Simulation summary

LDA gives Mg8Te3Se5 (No. 8) a hole effective mass mh* harmonically averaged over directions of 0.427 mₑ. PBEsol predicts that Ba2Ti2SnO8 (No. 12) has a hole effective mass mh* harmonically averaged over directions of 1.379 mₑ. rev-vdW-DF2 gives As4Se2S3 (No. 15) (-2.4% strain applied along the [100] axis) a hole effective mass mh* harmonically averaged over directions of 0.306 mₑ, a median optical transition energy of 3.010 eV, an E(ε) − E(0) of 3.044 meV per atom and a uniaxial stress σ (positive in tension) of -1.623 GPa. HSE12 predicts that C4H16B5NO11 (No. 1) ((001) biaxial strain, ε = -0.75%) (remark: doubtful) has a hole effective mass mh* harmonically averaged over directions of 6.783 mₑ. PBEsol+D3(BJ) predicts that Au2ZnSiS3Se (Cm) has a hole effective mass mh* harmonically averaged over directions of 0.466 mₑ. mTASK gives Mg3Hg2S5 (No. 119) (in the unit cell of Mg3Hg2Se5) a hole effective mass mh* harmonically averaged over directions of 0.831 mₑ. optB88-vdW gives TlGaF6 (No. 148) ((0001) biaxial strain, ε∥ = +3%, ε⊥ = 0) (remark: doubtful) a hole effective mass mh* harmonically averaged over directions of 3.640 mₑ. SCAN gives Sc3GaAl2N6 (No. 8) (-0.8% strain applied along the [001] axis) a hole effective mass mh* harmonically averaged over directions of 0.619 mₑ, an E(ε) − E(0) of 0.695 meV per atom and a uniaxial stress σ (positive in tension) of -2.148 GPa. SOGGA11 predicts that K4F3Br (No. 47) (remark: doubtful) has a hole effective mass mh* harmonically averaged over directions of 6.759 mₑ. HSE06 predicts that KGdSeS (No. 10) has a hole effective mass mh* harmonically averaged over directions of 0.459 mₑ, a GH of 25.96 GPa, a VRH-averaged elastic modulus E of 64.06 GPa, a largest on-site spin moment of 7.025 Bohr magnetons, a ν (Hill average) of 0.234 and a polycrystalline longitudinal elastic wave velocity vl of 4.071 km s⁻¹. optPBE-vdW gives Ba4Ta2O9 (No. 176) (at p = 4 GPa) a hole effective mass mh* harmonically averaged over directions of 2.772 mₑ. r2SCAN gives Ca4H6BrCl (No. 12) (+3% [010] uniaxial strain, lateral dimensions fixed) a hole effective mass mh* harmonically averaged over directions of 0.279 mₑ, an E(ε) − E(0) of 3.114 meV per atom and a uniaxial stress σ (positive in tension) of 2.443 GPa. PBEsol predicts that monoclinic lanthanum niobate (remark: doubtful: the cell's symmetry or starting geometry may have kept it from a lower structure) has a hole effective mass mh* harmonically averaged over directions of 2.168 mₑ. HSE06+D3 gives C6H12S2 (P-1) (remark: doubtful) a hole effective mass mh* harmonically averaged over directions of 5.457 mₑ. TM gives LuSiO (R-3m) a hole effective mass mh* harmonically averaged over directions of 0.543 mₑ. HLE16 predicts that Tl4C2SeS5 (No. 5) (remark: doubtful) has a hole effective mass mh* harmonically averaged over directions of 2.078 mₑ. LDA predicts that cubic potassium tantalate ((110) biaxial strain, ε = +1%) (remark: doubtful) has a hole effective mass mh* harmonically averaged over directions of 1.415 mₑ. LDA gives ZnAlInS2Te2 (No. 5) (remark: doubtful) a hole effective mass mh* harmonically averaged over directions of 0.319 mₑ. PBEsol+D3(BJ) gives hexagonal lanthanum oxide (sheared by +1.5% between the [1-100] and [0001] axes) (remark: doubtful) a hole effective mass mh* harmonically averaged over directions of 1.450 mₑ. r2SCAN+D3(BJ)-ATM+SOC predicts that C10H8Cl2F2N2Pt (No. 2) (at p = 1.5 GPa) (remark: doubtful) has a hole effective mass mh* harmonically averaged over directions of 9.282 mₑ. r2SCAN+rVV10 predicts that Au2Bi2ZrO4Se2 (No. 139) has a hole effective mass mh* harmonically averaged over directions of 0.502 mₑ. PBEsol+D3 predicts that Mg2SnSiN4 (No. 121) (at p = 4.5 GPa) has a hole effective mass mh* harmonically averaged over directions of 1.323 mₑ. N12 gives In2MnZnF6 (Fm-3m) (remark: doubtful) a hole effective mass mh* harmonically averaged over directions of 2.564 mₑ. HSE06 predicts that BaHfSn2O6 (No. 99) (remark: doubtful) has a hole effective mass mh* harmonically averaged over directions of 1.038 mₑ. PBEsol+D3(BJ) predicts that CsAuBr2 (P4/nmm) has a hole effective mass mh* harmonically averaged over directions of 1.093 mₑ, an elastic stiffness constant C11 of 32.53 GPa, an elastic stiffness constant C12 of 27.81 GPa, an elastic stiffness constant C13 of 14.78 GPa and an elastic stiffness constant C33 of 55.20 GPa. rVV10 predicts that C2H3AgClN (No. 11) (at p = 0.5 GPa) has a hole effective mass mh* harmonically averaged over directions of 2.019 mₑ. PBEsol gives Al2B4PAs5 (No. 8) a hole effective mass mh* harmonically averaged over directions of 0.336 mₑ. r2SCAN predicts that In2Al3PAs4 (No. 44) has a hole effective mass mh* harmonically averaged over directions of 0.225 mₑ. LDA gives BaPb2Te3 (No. 164) ((0001) biaxial strain, ε = -0.5%) a hole effective mass mh* harmonically averaged over directions of 0.290 mₑ and a median optical transition energy of 2.724 eV. LDA predicts that CH3N3O2Se (No. 2) (remark: doubtful) has a hole effective mass mh* harmonically averaged over directions of 4.344 mₑ. WC predicts that Cd5HgSTe5 (No. 25) has a hole effective mass mh* harmonically averaged over directions of 0.090 mₑ. r2SCAN predicts that CsSrCO3F (No. 187) ((11-20) biaxial strain, ε∥ = -3%, ε⊥ = 0) (remark: doubtful) has a hole effective mass mh* harmonically averaged over directions of 2.004 mₑ.